First-principles data

RPBE run on nitrogen interstitial at the coincident-site interface joining IrAl(110) to the O-terminated α-quartz-type SiO2(0001) face, 1.27 nm² of interface per solute atom, surface cell ratio 10:6, relative rotation 0°, residual SiO2 strain 1.4% / -0.6% (remark: the same calculation in r2SCAN missed its lab check; an idealized interface, with no sites tried inside the SiO2; the partner has distorted; the conductor would break within itself first; the fracture surfaces are metastable; the bare oxygen-rich face may have a lower form) finished: Rice-Wang change in the work of separation per solute atom (negative if embrittling) (solute on the IrAl fracture surface) = -0.92 eV
transition-state theory on rev-vdW-DF2//r2SCAN+rVV10 run on clean GaAs (110), reaction H2Se(g) → SeH* + H* (dissociative adsorption; SeH goes to the Ga atom and H to the As atom) at two bonded surface atoms (bare Ga and bare As), 1.35 nm² surface cell (remark: r2SCAN+rVV10 missed its lab check on barriers) finished: log10 of the rate of crossing the barrier in s⁻¹ (from the gas at 1 Torr, per free site, 400 °C) = 2.0, log10 of the rate of crossing the barrier in s⁻¹ (from the gas at 1 Torr, per free site, 550 °C) = 2.1, log10 of the rate of crossing the barrier in s⁻¹ (from the gas at 1 Torr, per free site, 700 °C) = 2.2, log10 of the rate constant of crossing the barrier in s⁻¹ (from the adsorbed state, 400 °C) = 7.6, log10 of the rate constant of crossing the barrier in s⁻¹ (from the adsorbed state, 550 °C) = 8.6, log10 of the rate constant of crossing the barrier in s⁻¹ (from the adsorbed state, 700 °C) = 9.3
RPBE on rescaled r2SCAN geometries run on Pt2Si [I4/mmm], freestanding 0.61-nm-thick (112)-oriented thin film, conduction along [1-10] at 300 K, 3 atomic planes thick (remark: not checked against measurements) finished: ballistic conductance per width (Fermi level shifted by -0.2 eV) = 2.59 G₀/nm, ballistic conductance per width (Fermi level shifted by -0.1 eV) = 2.57 G₀/nm, ballistic conductance per width (Fermi level shifted by +0.1 eV) = 2.62 G₀/nm, ballistic conductance per width (Fermi level shifted by +0.2 eV) = 3.06 G₀/nm
rev-vdW-DF2//r2SCAN+rVV10 run on otherwise adsorbate-free InAs(110) surface, reaction PH2* → PH* + H* (decomposition of an adsorbed fragment; the group's H moves to a surface As atom that is three or more bonds from its site) at two bonded surface atoms (In-PH2 and As-H), 1.57 nm² surface cell (remark: not checked against measurements; the surface rearranged as it relaxed) finished: reaction energy = 1.10 eV